Simulation summary

1. Co1 Cu1 F6 (space group R-3, No. 148): DFT-r2SCAN (remark: doubtful) largest spin moment on one atom 3.014 μB
2. Cu1 O3 Si1 (space group Pmma, No. 51), Sn substitutional on Si, 1 in 6: r2SCAN+rVV10 (remark: not the ground state) largest spin moment on one atom 0.720 μB